Compound; Space group; System; Theory; Remark; ²⁷Al isotropic hyperfine coupling constant [MHz]; b(²⁷Al) = (A_∥ − A_iso)/2 [MHz]
wurtzite AlN; P63mc; Be on Al's site next to Mg on Al's site, charge 0, spin 1, about C1 symmetry, nucleus: Al with 4 N at 1.87 to 1.92 Å, 3.79 Å from the atom with the most spin; PBEsol on HSE06 geometries; the isotropic part lacks core polarization; -10.5; 0.78
α-Al2O3; -; substitutional ruthenium impurity at the aluminum site, charge +2, spin 3/2, about C3 symmetry, nucleus: Al with 6 O at 1.84 to 1.96 Å, 3.33 Å from the atom with the most spin, mean of 3 alike; HSE; the isotropic part lacks core polarization; 1.61; 0.82